AgIr3 (Pm-3m, No. 221) by r2SCAN (remark: doubtful: it includes the strain energy of another functional's geometry) → energy of mixing from Ir and Ag in the Fm-3m structure 486.6 meV/atom